NaCl-type AsSc | r2SCAN+rVV10 | density: 4.90 g cm⁻³ | energy relative to competing phases: -405 meV per atom | cohesion energy: 5.25 eV per atom | total density of states (TDOS) at EF: 0.11 per eV per atom [lab value: cohesive energy = 945 kJ/mol (heats of formation)]
Ga3Ge5Zn2 in C2, no. 5 | r2SCAN meta-GGA | density: 5.64 g cm⁻³ | energy relative to competing phases: 79 meV per atom | cohesion energy: 3.01 eV per atom | total density of states (TDOS) at EF: 0.19 per eV per atom
Cu2GaGe in P-3m1, no. 164 | r2SCAN meta-GGA | density: 7.32 g cm⁻³ | energy relative to competing phases: 58 meV per atom | cohesion energy: 3.66 eV per atom | total density of states (TDOS) at EF: 0.17 per eV per atom
GaO4V in I-4, no. 82 | r2SCAN meta-GGA | density: 2.64 g cm⁻³ | energy relative to competing phases: 40 meV per atom | cohesion energy: 5.41 eV per atom
AlNi4Si3 in P-6m2, no. 187 | r2SCAN meta-GGA | density: 6.11 g cm⁻³ | energy relative to competing phases: 63 meV per atom | cohesion energy: 4.99 eV per atom | total density of states (TDOS) at EF: 0.22 per eV per atom
FeGePdS4Sn in Pc, no. 7 | r2SCAN+rVV10 | density: 5.65 g cm⁻³ | energy relative to competing phases: 89 meV per atom | cohesion energy: 4.10 eV per atom | total density of states (TDOS) at EF: 0.17 per eV per atom
BiCaO5P in P2_1/c, no. 14 | r2SCAN+rVV10 | density: 5.45 g cm⁻³ | energy relative to competing phases: 34 meV per atom | cohesion energy: 5.36 eV per atom
C3SbY2 in P1, no. 1, non-spin-polarized | r2SCAN+rVV10 | density: 5.08 g cm⁻³ | cohesion energy: 6.35 eV per atom | total density of states (TDOS) at EF: 0.209 per eV per atom
N2TiY in Pnma, no. 62 | r2SCAN meta-GGA | density: 5.68 g cm⁻³ | energy relative to competing phases: 80 meV per atom | cohesion energy: 6.47 eV per atom | total density of states (TDOS) at EF: 0.29 per eV per atom
Pd3Te4 in P-3m1, no. 164 | r2SCAN+rVV10 | density: 8.70 g cm⁻³ | cohesion energy: 3.68 eV per atom | total density of states (TDOS) at EF: 0.483 per eV per atom
AgBi3Sn2 in P3m1, no. 156 | r2SCAN+rVV10 | density: 8.41 g cm⁻³ | energy relative to competing phases: 22 meV per atom | cohesion energy: 2.93 eV per atom | total density of states (TDOS) at EF: 0.13 per eV per atom
Co3MoN4 in P-43m, no. 215 | DFT (PBEsol) | density: 6.83 g cm⁻³ | energy relative to competing phases: 81 meV per atom | total density of states (TDOS) at EF: 0.93 per eV per atom
CY in Cmc2_1, no. 36 | r2SCAN+rVV10 | density: 5.00 g cm⁻³ | energy relative to competing phases: 45 meV per atom | cohesion energy: 6.46 eV per atom | total density of states (TDOS) at EF: 0.45 per eV per atom
Cu4ZrO4 in P1 | r2SCAN meta-GGA | density: 6.83 g cm⁻³ | energy relative to competing phases: 66 meV per atom | cohesion energy: 5.15 eV per atom | total density of states (TDOS) at EF: 0.11 per eV per atom
MgMnO2 in R-3m, no. 166 | r2SCAN+U | density: 4.55 g cm⁻³ | energy relative to competing phases: 18 meV per atom
MnScSi in Pnma, no. 62 | r2SCAN meta-GGA | density: 4.28 g cm⁻³ | cohesion energy: 4.65 eV per atom | total density of states (TDOS) at EF: 0.611 per eV per atom [lab value: MnScSi (Fe2P type, P-62m): density = 4.44 g/cm³ (X-ray density, X-ray diffraction)]
MgTe in P-3m1 | r2SCAN+rVV10 | density: 4.10 g cm⁻³ | cohesion energy: 2.76 eV per atom [lab value: MgTe (phase not stated): cohesive energy = 132 kcal/mol (four-coordinate structure); MgTe (wurtzite, P63mc): density = 3.85 g/cm³]
Bi2HgO6 in P4_2/mnm, no. 136 | r2SCAN meta-GGA | density: 9.25 g cm⁻³ | cohesion energy: 3.18 eV per atom | total density of states (TDOS) at EF: 0.231 per eV per atom
ORuTi2 in Cmcm, no. 63 | r2SCAN meta-GGA | density: 7.11 g cm⁻³ | cohesion energy: 6.38 eV per atom | total density of states (TDOS) at EF: 0.219 per eV per atom
CO2 in Pa-3 | r2SCAN+rVV10 | density: 1.81 g cm⁻³ | energy relative to competing phases: -215 meV per atom | cohesion energy: 5.83 eV per atom [lab value: density = 1.56 g/cm³ (solid, solid)]
As2BeMn2 in P4_2/nmc, no. 137 | r2SCAN meta-GGA | density: 4.99 g cm⁻³ | energy relative to competing phases: 88 meV per atom | cohesion energy: 3.48 eV per atom
In2NiSb3 in Amm2, no. 38 | r2SCAN+rVV10 | density: 6.33 g cm⁻³ | energy relative to competing phases: 67 meV per atom | cohesion energy: 3.26 eV per atom | total density of states (TDOS) at EF: 0.22 per eV per atom
Ca3O5Zr in Pnma, no. 62 | r2SCAN meta-GGA | density: 3.81 g cm⁻³ | energy relative to competing phases: 99 meV per atom | cohesion energy: 6.24 eV per atom
Mn2Fe2OsF15 in C2/c | r2SCAN+U | density: 4.40 g cm⁻³ | energy relative to competing phases: 13 meV per atom
Mg2GaWN4 in P-1, no spin | r2SCAN meta-GGA | density: 7.42 g cm⁻³ | cohesion energy: 4.89 eV per atom
Ca2Cu5N3 in Cmmm, no. 65 | r2SCAN meta-GGA | density: 4.35 g cm⁻³ | energy relative to competing phases: 224 meV per atom | cohesion energy: 3.97 eV per atom | total density of states (TDOS) at EF: 0.19 per eV per atom
alpha-BeCl2 | optB86b-vdW | density: 2.03 g cm⁻³ [lab value: density = 1.899 g/cm³ (α' (metastable, orthorhombic body-centred, SiS2 type))]
Ge2TaO6 in Pc | r2SCAN meta-GGA | density: 5.40 g cm⁻³ | energy relative to competing phases: 881 meV per atom | cohesion energy: 5.02 eV per atom
GeLa2Ru3 in R-3m, no. 166 | DFT (PBEsol) | density: 9.89 g cm⁻³ | energy relative to competing phases: 48 meV per atom | total density of states (TDOS) at EF: 0.95 per eV per atom
Lu3RhO6 in Ia-3 | r2SCAN+rVV10 | density: 9.18 g cm⁻³ | energy relative to competing phases: 92 meV per atom | cohesion energy: 6.73 eV per atom
NaV4O8 in C2/m | r2SCAN+U | density: 4.20 g cm⁻³ | energy relative to competing phases: 13 meV per atom | total density of states (TDOS) at EF: 0.13 per eV per atom
GaO6Sb3 in P2_1/c, no. 14, non-spin-polarized | r2SCAN+U+rVV10 | density: 6.05 g cm⁻³